First-principles data

crystal, space group, case, theory, result, lab value
monoclinic MoNbGe4, "C2/m, monoclinic", -, HSE06, lowest optical phonon frequency at Γ (imaginary shown as negative) 148.1 cm-1, -
SrB2C2, I4/mcm, -, PET-OMAD-S (machine-learned potential), "lowest optical phonon frequency at Γ (imaginary shown as negative) 146.0 cm-1; κ_l,avg (300 K) 30.94 W m-1 K-1; κ_ph(300 K) perpendicular to the c axis 41.11 W m-1 K-1; lattice thermal conductivity κ_L along c at room temperature 10.61 W m-1 K-1; Tr(κ_L)/3 at room temperature with zero isotopic mass variance 33.63 W m-1 K-1", -
cubic barium zirconate, "Pm-3m, cubic", sheared by +1.5% between the [110] and [001] axes, GGA-PBEsol, lowest optical phonon frequency at Γ (imaginary shown as negative) 81.66 cm-1; ⟨ε_∞⟩ 4.934; polarization-averaged long-wavelength refractive index 2.221, unstrained BaZrO3 (Pm-3m): electronic permittivity 4
orthorhombic dihafnium nitride (Hf2N), "Pnnm, orthorhombic", -, rev-vdW-DF2, lowest optical phonon frequency at Γ (imaginary shown as negative) 63.87 cm-1, -
orthorhombic In4N3Sb, "Pmm2, orthorhombic", -, GGA-PBEsol, lowest optical phonon frequency at Γ (imaginary shown as negative) 51.99 cm-1, -
CsTaF6, Fm-3m, -, r²SCAN, lowest optical phonon frequency at Γ (imaginary shown as negative) 13.24 cm-1; ⟨ε_∞⟩ 1.653; polarization-averaged long-wavelength refractive index 1.286; extraordinary minus ordinary refractive index 0.000, -
tetragonal NbTaSi2P2, "P4mm, tetragonal", -, GGA-PBEsol, lowest optical phonon frequency at Γ (imaginary shown as negative) 105.0 cm-1; phonon resistivity ρ_ph perpendicular to c at room temperature 43.88 micro-ohm cm; e-ph resistivity at room temperature (I ∥ c) 44.04 micro-ohm cm; electron-phonon interaction constant lambda 0.271; mean free path of electrons at room temperature 8.446 nm, -
tetragonal MgAgRbCl4, "I4mm, tetragonal", -, GGA-PBEsol, lowest optical phonon frequency at Γ (imaginary shown as negative) -78.05 cm-1; ⟨ε_∞⟩ 3.144; polarization-averaged long-wavelength refractive index 1.773; extraordinary minus ordinary refractive index 0.009, -